According to r2SCAN meta-GGA, La2Mn2Si2O (space group P42/nmc, no. 137) has a net magnetization of 0.00 μB/atom. According to r2SCAN meta-GGA, Be5Mn2Cr2S9 (space group I-4m2, no. 119) has a largest local moment of 4.00 μ_B, a μ_0M_s of 0.00 T and an E(lowest non-FM order) − E(FM) of -174 meV per magnetic atom. At the r2SCAN meta-GGA level, Ce4Fe3B6 (space group R-3m, no. 166) shows a V/N of 13.8 Å3/atom. At the r2SCAN meta-GGA level, Mn6NiZnSn (space group Imm2) shows a formation energy from the elements of -0.08 eV atom⁻¹. According to the Bethe-Salpeter equation (on r²SCAN's bands, from HSE06's gap), BaAl(BO3)F2 (space group P-62c) (gap: HSE06) has an excitation energy of the lowest bright exciton (using the HSE06 band gap) of 7.51 eV. Measurements on MnAl (τ (L1_0), P4/mmm) find a density of 5.2 g/cm³. At the r2SCAN meta-GGA level, MnAl (space group Pnma) shows a density of 4.87 g/cc, an energy above the lowest-energy combination of other phases of 44 meV/atom, a cohesive energy per atom of 3.69 eV atom⁻¹ and a Fermi-level density of states of 0.42 per eV per atom. At the r2SCAN meta-GGA level, Ba3Al2F12 (space group P-4m2, no. 115) shows a density of 4.34 g/cc and a cohesive energy per atom of 5.45 eV atom⁻¹. At the HSE06 hybrid DFT level, BaSrAl2O5 (space group P4/mmm, no. 123) shows a calculated smallest direct gap of 3.67 eV. At the r2SCAN meta-GGA level, LaMnFeO6 (space group P312) shows a density of 5.29 g/cc, an energy above the lowest-energy combination of other phases of -38 meV/atom and a cohesive energy per atom of 5.50 eV atom⁻¹. At the r2SCAN meta-GGA level, hexagonal MnCoSi shows a calculated VBM–CBM gap of 0.00 eV. At the r2SCAN meta-GGA level, ordered MnAs0.5P0.5 (space group Pmma, no. 51) shows a net magnetization of 1.75 μB/atom. According to r2SCAN meta-GGA, high-temperature tetragonal La2NiO4 has a formation energy from the elements of -2.96 eV atom⁻¹.